At the ωB97M-V//ωB97X-D3(BJ) level, the gas-phase ion-pair formation e⁻ + GeMe3(dmae) → GeMe2(dmae)⁺ + CH3⁻ + e⁻ (dmae: 2-dimethylaminoethoxo) (remark: not checked against measurements) shows a thermochemical threshold at 0 K of 7.73 eV.
At the PBE0-D3(BJ)//ωB97X-D3(BJ) level, the gas-phase EI fragmentation TiF3Cl + e⁻ → [TiF2Cl]⁺ + F + 2e⁻ (remark: not checked against measurements) shows a thermochemical threshold at 0 K of 14.72 eV.
At the B2GP-PLYP-D3(BJ)//ωB97X-D3(BJ) level, the dissociative (e,2e) ionization of gas-phase SnCl(OH)3 to OH⁺ and neutral SnCl(OH)2 (remark: not checked against measurements) shows a thermochemical threshold at 0 K of 16.59 eV.
At the ωB97M-V//ωB97X-D3(BJ) level, the formation of the ZrF3⁺/Cl⁻ ion pair in electron collisions with free ZrF3Cl molecules (remark: not checked against measurements) shows a thermochemical threshold at 0 K of 9.38 eV.
At the PBE0-D3(BJ)//ωB97X-D3(BJ) level, the gas-phase EI fragmentation RuO2F2 + e⁻ → [RuO2F]⁺ + F + 2e⁻ (remark: not checked against measurements; the double hybrid and the other functionals disagree; a ground state's spin is unsure) shows a thermochemical threshold at 0 K of 13.86 eV.
At the PBE0-D3(BJ)//ωB97X-D3(BJ) level, the gas-phase dissociative ionization e⁻ + Zr(CH2SiMe3)Cl3 → ZrCl3 + CH2SiMe3⁺ (rearranged) + 2 e⁻ (remark: not checked against measurements) shows a thermochemical threshold at 0 K of 9.52 eV.
According to r²SCAN-D4//ωB97X-D3(BJ), the gas-phase ion-pair formation e⁻ + SnMe3(NHtBu) → SnMe2(NHtBu)⁺ + CH3⁻ + e⁻ (remark: not checked against measurements) has a thermochemical threshold at 0 K of 8.68 eV.
At the CCSD(T)//ωB97X-D3(BJ) level, the gas-phase ion-pair formation e⁻ + NO2 → NO⁺ + O⁻ + e⁻ (remark: not checked against measurements) shows a thermochemical threshold at 0 K of 10.83 eV.
According to CCSD(T)//ωB97X-D3(BJ), the loss of I⁻ from NiOI on gas-phase electron attachment to leave neutral NiO (remark: not checked against measurements) has a thermochemical threshold at 0 K of -0.87 eV.
According to ωB97M-V//ωB97X-D3(BJ), the gas-phase ion-pair formation e⁻ + Zn(O2CH)2 → Zn(O2CH)⁺ + O2CH⁻ + e⁻ (remark: not checked against measurements) has a thermochemical threshold at 0 K of 9.30 eV.
At the PBE0-D3(BJ)//ωB97X-D3(BJ) level, the gas-phase ion-pair formation e⁻ + AlH(vinyl) → Al(vinyl)⁺ + H⁻ + e⁻ (remark: not checked against measurements) shows a thermochemical threshold at 0 K of 9.11 eV.
At the B2GP-PLYP-D3(BJ)//ωB97X-D3(BJ) level, the gas-phase dissociative ionization e⁻ + Co(CO)(NO)(CNMe) → Co(NO)(CNMe) + CO⁺ + 2 e⁻ (CNMe: methyl isocyanide) (remark: not checked against measurements) shows a thermochemical threshold at 0 K of 15.46 eV.
At the B2GP-PLYP-D3(BJ)//ωB97X-D3(BJ) level, the gas-phase ion-pair formation e⁻ + InCl2(NMe3) → InCl2⁻ + NMe3⁺ + e⁻ (remark: not checked against measurements) shows a thermochemical threshold at 0 K of 5.56 eV.
At the CCSD(T)//ωB97X-D3(BJ) level, the gas-phase EI fragmentation FeOBr2 + e⁻ → [FeOBr]⁺ + Br + 2e⁻ (remark: not checked against measurements; some of this molecule's thresholds have a large triples correction; spin-contaminated) shows a thermochemical threshold at 0 K of 11.87 eV.
According to B2GP-PLYP-D3(BJ)//ωB97X-D3(BJ), the gas-phase dissociative ionization e⁻ + AlMe2(NH3) → AlMe(NH3)⁺ + CH3 + 2 e⁻ (remark: not checked against measurements) has a thermochemical threshold at 0 K of 8.44 eV.
According to PBE0-D3(BJ)//ωB97X-D3(BJ), the gas-phase dissociative ionization e⁻ + BMe(OtBu) → B(OtBu)⁺ (as loosely held pieces) + CH3 + 2 e⁻ (remark: not checked against measurements) has a thermochemical threshold at 0 K of 10.59 eV.
According to r²SCAN-D4//ωB97X-D3(BJ), the gas-phase dissociative electron attachment e⁻ + MoOCl3 → MoCl3 + O⁻ (remark: not checked against measurements) has a thermochemical threshold at 0 K of 4.81 eV.
At the B2GP-PLYP-D3(BJ)//ωB97X-D3(BJ) level, the gas-phase dissociative electron attachment e⁻ + Mo(tBu)Cl5 → MoCl5⁻ + tBu (remark: not checked against measurements; the neutral has a lower form) shows a thermochemical threshold at 0 K of -3.48 eV.
At the PBE0-D3(BJ)//ωB97X-D3(BJ) level, dissociative electron attachment to gas-phase SiHCl2I yielding SiCl2I⁻ + H (remark: not checked against measurements) shows a thermochemical threshold at 0 K of 0.61 eV.
At the CCSD(T)//ωB97X-D3(BJ) level, the gas-phase dissociative ionization e⁻ + Al(allyl)Me2 → AlMe2 + allyl⁺ + 2 e⁻ (remark: not checked against measurements) shows a thermochemical threshold at 0 K of 11.05 eV.
According to ωB97M-V//ωB97X-D3(BJ), the loss of Cl⁻ from ScCl2Br on gas-phase electron attachment to leave neutral ScClBr (remark: not checked against measurements; unsure, as CCSD(T) disagrees) has a thermochemical threshold at 0 K of 1.46 eV.
According to r²SCAN-D4//ωB97X-D3(BJ), the gas-phase dissociative electron attachment e⁻ + TiH(NHMe)3 → Ti(NHMe)3⁻ + H (remark: not checked against measurements; a ground state's spin is unsure) has a thermochemical threshold at 0 K of 2.95 eV.
According to ωB97M-V//ωB97X-D3(BJ), the gas-phase dissociative ionization e⁻ + SeMe(NCO) → SeMe + NCO⁺ + 2 e⁻ (remark: not checked against measurements) has a thermochemical threshold at 0 K of 14.23 eV.
According to B2GP-PLYP-D3(BJ)//ωB97X-D3(BJ), the gas-phase dissociative ionization e⁻ + EtCOOH → CH2C(O)OH⁺ (rearranged) + CH3 + 2 e⁻ (parent molecule: propionic acid) (remark: this method's mean absolute error is over its lab check's limit) has a thermochemical threshold at 0 K of 11.75 eV.